[HSE06] CsRb3Fe2O4 in Amm2, #38: V/N = 24.8 Å³ per atom